Calculated properties

compound; space group; case; theory; result; measured
AlB₃N₄; Imm2, #44; -; PET-MAD-S 1.6+D3(BJ) (machine-learned potential); lowest optical phonon at the zone centre (negative if imaginary) -205.7 cm⁻¹; -
Br₂NbSSe; -; two-dimensional (2D) nanosheet; PBE0@PBE; ionization potential 5.94 eV; -
HT-clinoenstatite MgO₃Si; -; +3% biaxial strain in the (001) plane; PBE0; calculated smallest direct gap 7.399 eV; unstrained MgO3Si (enstatite, Pbca): band gap = 8.8 eV (300 K, normal-incidence specular reflectance)
CGe₂Si₂Sn; P3m1, #156; at 10 GPa; rSCAN; density of states within about 0.4 eV of the Fermi level 0.117 states/eV per atom; -